the gas-phase reaction GeHBr3 → GeBr3 + H was studied in PBE0-D3(BJ), where its r(Ge-H), leaving ligand, reactant geometry equals 1.520 Å, its total Mayer-Wiberg bond order to the leaving ligand equals 0.87, its relaxed force constant of the cleaved bond, before cleavage equals 279 N/m, its QTAIM charge of the leaving ligand in the reactant equals -0.26 e and its unrelaxed electronic dissociation energy equals 314 kJ mol⁻¹.
the gas-phase reaction GeHMe3 → GeMe3 + H was studied in PBE0-D3(BJ), where its r(Ge-H), leaving ligand, reactant geometry equals 1.539 Å, its total Mayer-Wiberg bond order to the leaving ligand equals 0.93, its relaxed force constant of the cleaved bond, before cleavage equals 255 N/m, its QTAIM charge of the leaving ligand in the reactant equals -0.39 e and its unrelaxed electronic dissociation energy equals 362 kJ mol⁻¹.